Computed values

AlB5N6 [R32], +1% (0001) biaxial strain / MACE-MPA-0+D3(BJ) (machine-learned potential) / volume 9.5 Å³ per atom